- PdSn4 [Ccce], -2.25% biaxial strain in the (100) plane: r²SCAN+rVV10 density of states within about 0.2 eV of the Fermi level 0.330 states/eV per atom